Simulation summary

We ran r2SCAN on an O vacancy with added 2 H near the interface of amorphous HfO2 on amorphous SiO2 (model 2) (1.0 Å into the amorphous HfO2 from interface 1) (remark: one site in one model; a lower structure may be missing; not checked against measurements) and found that its binding energy (positive if bound) relative to 2 separate atoms of interstitial H 5.0 Å into the amorphous HfO2 (Fermi level at mid-gap of amorphous HfO2) is 0.11 eV.